DFT results

| Formula | Space group | Case | Theory | Remark | Result |
|---|---|---|---|---|---|
| a-Si3N4 slab terminated by NH2 (4.3 nm⁻²) and NH (4.3 nm⁻²) | - | reaction N-H* + Hf(NMe2)4 → N-Hf(NMe2)3* + HNMe2 (Hf(NMe2)4 = tetrakis(dimethylamido)hafnium) at a full inhibitor layer of acetic acid (bound by AcOH + NH2* → C2H3O2* + NH3; 4.3 per nm²), less one molecule per cell,, cell footprint 1.16 nm², gas pressure set to 10 Pa | transition-state theory on HSE06-D3(BJ)//r2SCAN+rVV10 | not checked against measurements; its edge-sharing tetrahedra may be unusually reactive; one patch of a glass that a learned potential made; the slab has a lower form; with estimated vibrations | Arrhenius activation energy of the reaction from the adsorbed state (250 °C) 1.29 eV; log10 of the rate constant of the reaction from the adsorbed state in s⁻¹ (250 °C) 0.7; log10 of the reverse rate constant in s⁻¹ (250 °C) 4.6; log10 of the reaction probability per collision (250 °C) -11.2 |
| Ca-substituted m-phase HfO2 (P21/c) with a Ca cation fraction of 3.12% and a compensating O-vacancy fraction of 1.56% | - | in-plane lattice fixed to the polar phase's (111) plane at +3% biaxial strain, most stable orientation of this phase, one Hf31CaO63 special quasirandom structure | DFT (LDA) | not checked against measurements | shortest edge of the pseudocubic cell 4.919 Å; middle edge of the pseudocubic cell 5.082 Å; longest edge of the pseudocubic cell 5.288 Å |
| the reaction CH3C(CH)CH* → CH2C(CH)CH* + H* on Si-terminated hexagonal MoSi2(10-11) | - | - | optB88-vdW//rev-vdW-DF2 | not checked against measurements | reaction energy (each species adsorbed separately) 0.27 eV |
| Si–O bond-breaking reaction in the etching of SiO2 by aqueous OH⁻ with N(CH3)4⁺, modeled by the Si(OH)F2-OSiH3 cluster | - | microsolvated by 3 additional H2O, c(preassociated etchant) = 1 mol/L, competing associative path, not the lowest path found | ωB97M-V/C-PCM//B3LYP-D4 | this method missed its lab check | Gibbs energy barrier at 25 °C (largest rise from the reactants or any minimum reached first) 59.4 kJ/mol |
| gas-phase ligand-exchange reaction SiF4 + SiH3N(CH3)2 → SiF3N(CH3)2 + SiH3F | - | - | CCSD(T)//ωB97X-D3(BJ) | not checked against measurements | reaction enthalpy at 298 K -10.8 kJ/mol |
| cubic C | #227 | pulled along [111] under a steady isostatic pressure of 4 GPa, otherwise free to deform, stress and strain zeroed after pressurization | DFT (r2SCAN) | - | strain enthalpy (at 13.2% tensile strain) 268.5 meV/atom; strain enthalpy (at 13.8% tensile strain) 285.2 meV/atom; strain enthalpy (at 14.4% tensile strain) 304.1 meV/atom; strain enthalpy (at 15% tensile strain) 322.6 meV/atom |
| the gas-phase reaction [La(NCO)3]2 → 2 La(NCO)3 | - | - | PBE0-D3(BJ) | not checked against measurements; the dimer is a loose pair | dissociation enthalpy at 298 K 249.1 kJ/mol; reaction entropy at 298 K and 1 bar 245 J/(mol K) |
| clean (0001) facet of Ru | - | reaction [C6H6N]* + Ru(dmbd)(CO)3 → [C6H6N]Ru(dmbd)(CO)2* + CO (Ru(dmbd)(CO)3 = tricarbonyl(2,3-dimethylbutadiene)ruthenium) at a full inhibitor layer of aniline (bound by aniline → C6H6N* + ½ H2; 1.9 per nm²), cell footprint 1.57 nm², gas pressure set to 10 Pa | transition-state theory on rev-vdW-DF2//r2SCAN+rVV10 | not checked against measurements; from a constrained structure, not a true saddle; the product can fall back, so it assumes a further step that takes 1 s; with estimated vibrations | log10 of the net rate per site in s⁻¹, ignoring competing reactions (150 °C) -2.1; log10 of the net rate per site in s⁻¹, ignoring competing reactions (250 °C) -2.3; log10 of the net rate per site in s⁻¹, ignoring competing reactions (350 °C) -3.0 |
| H adatoms on the Ni-terminated (100) surface of δ-Ni2Si (axes b < a < c) | - | lateral cell area: 1.05 nm² | RPBE//rev-vdW-DF2 | not checked against measurements; the surface itself rearranges; at best metastable in rev-vdW-DF2 | mean formation energy per adsorbate (23.9 per nm², against H2(g)) 0.25 eV |
| a-SiN:H ([H] = 20 at.%, cell composition Si44N62H26) | - | one Ar atom, transition state at the bottleneck of one cell, ring of 8 Si and 8 N atoms, centered 1.36 Å from the nearest atom of the unperturbed glass, shortest contact Ar–H 2.22 Å | r2SCAN+rVV10 | the glass is a bond-switching model | harmonic wavenumber of the guest with the glass held still (highest mode) 330 cm-1; harmonic wavenumber of the guest with the glass held still (2nd highest mode) 210 cm-1 |
| gas-phase reaction Ru(chd)(CO)3 → Ru(chd)(CO)2 + CO | - | chd: 1,3-cyclohexadiene | a collision-limit estimate on PBE0-D3(BJ) | not checked against measurements | log10 of an upper bound on the high-pressure rate constant in s⁻¹ (200 °C) -1.1; log10 of an upper bound on the high-pressure rate constant in s⁻¹ (300 °C) 2.3; log10 of an upper bound on the high-pressure rate constant in s⁻¹ (400 °C) 4.7 |
| gas-phase dissociative ionization e⁻ + SiCpMe → SiCp⁺ + CH3 + 2 e⁻ | - | - | r2SCAN-D4//ωB97X-D3(BJ) | not checked against measurements | thermochemical threshold energy at 0 K 7.79 eV |
| 3C-SiC | #216 | substitutional Pb impurity at the C site | hybrid DFT (HSE06) | - | zero phonon line (electron capture at charge +1) 1.13 eV; relaxation energy (electron capture at charge +1) 0.38 eV; mean phonon energy (electron capture at charge +1) 78 meV; lower bound on the Huang Rhys factor (electron capture at charge +1) 4.8; classical barrier to nonradiative capture (electron capture at charge +1) 0.37 eV; emission peak if radiative (electron capture at charge +1) 0.75 eV |
| H/Si(001)-(2×1) with ε∥ = −3.0% | - | reaction Si3H8(g) + H* → SiH3* + Si2H6(g) (exchange with a surface group; the molecule's Si atom gives one of its own H atoms to the leaving group, and takes the surface's) at a surface Si atom, lateral cell area of 2.22 nm² | transition-state theory on rev-vdW-DF2//r2SCAN+rVV10 | not checked against measurements; a higher saddle may lie on the way; a lower path may exist | log10 of the rate constant of crossing the barrier in s⁻¹ (from the adsorbed state, 800 °C) 5.0; log10 of the rate constant of crossing the barrier in s⁻¹ (from the adsorbed state, 1000 °C) 6.2 |
| the gas-phase reaction GeH3(SiMe3) → GeH2 + SiHMe3 | - | - | ωB97M-V//PBE0-D3(BJ) | not checked against measurements | reaction enthalpy at 298 K 154.8 kJ/mol; Gibbs energy of reaction at 298 K and 1 bar 110 kJ/mol; Gibbs energy of reaction at 500 K and 1 bar 80 kJ/mol; Gibbs energy of reaction at 700 K and 1 bar 49 kJ/mol |
| an isolated pair of neutral Si and Ag atoms | - | lowest electronic state found, positive if the Ag end is positive | scalar-relativistic r2SCAN | - | dipole moment (0.2 Å apart) -0.18 D; dipole moment (0.25 Å apart) -1.25 D; dipole moment (0.3 Å apart) -0.88 D; dipole moment (0.35 Å apart) 0.13 D; dipole moment (0.4 Å apart) 0.04 D; dipole moment (0.45 Å apart) 0.34 D |
| BF2(ads) → BF(ads) + F(ads) on Mo(321) at a B precoverage of 23.4 nm⁻² | - | lateral cell area: 1.11 nm² | rev-vdW-DF2 | the layer has a lower arrangement that the search missed; the barrier may be too high, as the path starts above the reactants' lowest state; the surface itself rearranges; the layer rearranges into a lower form than its reference | B-F distance in the transition state (breaking bond) 2.08 Å; magnitude of the transition state's imaginary frequency (rigid slab) 239 cm-1; net Bader charge on the adsorbate in the transition state -0.53 e; zero-point correction to the forward barrier -0.05 eV |
| gaseous Zr(OH) | - | name: hydroxozirconium | PBE0-D3(BJ)//ωB97X-D3(BJ) | - | electronic energy of the quartet relative to the doublet 0.01 eV |
| a-TiO2 (4.1 OH/nm²) | - | MoOCl4 adsorbed, cell footprint 1.46 nm², gas pressure set to 10 Pa | transition-state theory on r2SCAN+rVV10 | not checked against measurements; one patch of a glass that a learned potential made | log10 of the equilibrium fractional coverage by the intact molecule, ignoring reactions (250 °C) -2.8 |
| reaction Zn(hfac)* → Zn* + hfac* on Ir(111) | - | hfac: hexafluoroacetylacetonate | rev-vdW-DF2 | - | Zn-O distance in the transition state (breaking bond) 2.65 Å; magnitude of the transition state's imaginary frequency (rigid slab) 41 cm-1; net Bader charge on the adsorbate in the transition state -0.60 e; zero-point correction to the forward barrier -0.03 eV |
| oxygen vacancy with incorporated fluorine near the interface of amorphous SiO2 on amorphous InGaZnO4, model 2 | - | z = 0.4 Å into amorphous SiO2, with z = 0 at interface 1 | hybrid DFT (HSE06) | one site in one model | net spin moment (charge state 0) 1 μB; length of the F atom's shortest bond, to Si (charge state 0) 1.64 Å; intrinsic atomic orbital (IAO) charge of the F atom (charge state 0) -0.49 e; largest Hirshfeld spin of one atom, on In (charge state 0) 0.52 μB |
| clean TiN(100) surface | - | reaction tBuCOOH → O2CtBu* + H* (by O-H scission, with the H going to the surface's N; tBuCOOH = pivalic acid), slab cell with a surface area of 1.16 nm² | r2SCAN+rVV10 | not checked against measurements | reaction energy (from the separated reactants to the adsorbed products) -2.02 eV |
| transition state for gas-phase ligand exchange between Nb(CH3)3Cl2 and SiH2Cl2 to give Nb(CH3)2Cl3 and SiH2ClCH3 | - | on the singlet surface | ωB97X-D3(BJ) | - | Nb-C distance (breaking bond) 2.19 Å; Nb-C Mayer bond order (breaking bond) 0.86; Si-Cl distance (breaking bond) 2.21 Å; Si-Cl Mayer bond order (breaking bond) 0.80; Nb-Cl distance (forming bond) 2.74 Å; Nb-Cl Mayer bond order (forming bond) 0.40 |
| polar orthorhombic (Pca21) HfO2 with W on 6.25% of the cation sites and compensating vacancies on 3.12% of the cation sites | - | stress-free, one quasi-random Hf29W2O64 cell, uniform polarization reversal with the polar and spacer layers swapping roles | DFT (LDA) | the same calculation in r2SCAN+rVV10 missed its lab check; real films switch at far lower fields | intrinsic coercive field from the path's steepest slope (forward) 18.5 MV/cm; intrinsic coercive field from the path's steepest slope (backward) 17.9 MV/cm |